DFT results

Crystal, Symmetry, System, Theory, Average volume per atom [A^3/atom]
orthorhombic Ni2GeSi, "Pmn2_1, No. 31", -, PBE, 13.0
hexagonal AlB3N4, "P-6m2, No. 187", at 4 GPa, LDA, 9.4
ZrTaAlC, P-6m2, -, LDA, 15.1
tetragonal BaSrHf2O6, "P4/mmm, No. 123", -, CHGNet 0.3.0+D3(BJ) (machine-learned potential), 14.3